DFT results

Crystal	Symmetry	Functional	Remark	ΔE_f [eV per atom]
hexagonal ordered Hf0.25Zr0.75P	P-6m2	PET-OMAD-S (machine-learned potential)	-	-1.45
cubic BaSrCaRuO6	F-43m	r2SCAN+rVV10	not the ground state	-2.46
tetragonal PdNi3Ge2	P4mm	LDA	-	-0.40
trigonal In2Ga2STe3	P3m1	r2SCAN+D3(BJ)	-	-0.48
orthorhombic Ta3W2Ni	Cmmm	MACE-MPA-0 (machine-learned potential)	-	-0.09
tetragonal HfV2N	P4/nmm	OFR2	-	-1.01
orthorhombic Ga3AlNP3	Amm2	LDA	doubtful: it includes the strain energy of another functional's geometry	-0.44
VAu	P21/m	MACE-MPA-0 (machine-learned potential)	doubtful	-0.01
monoclinic Sn2HfSe5S	Cm	r2SCAN+rVV10	doubtful: it includes the strain energy of another functional's geometry	-0.83
tetragonal Tl2MgH4	I4/mmm	PBEsol	-	0.16
hexagonal MoCu3Co2	P-6m2	PET-OMat-S (machine-learned potential)	-	0.26
Zr6CuSn	Pm-3	AM05	-	-0.21